With r2SCAN+rVV10, we obtain for SnMoSeS3 (Pm, No. 6) (remark: doubtful: it includes the strain energy of another functional's geometry) a mixing enthalpy with respect to P21/m SnMoSe4 and P21/m SnMoS4 of -3.894 meV per atom.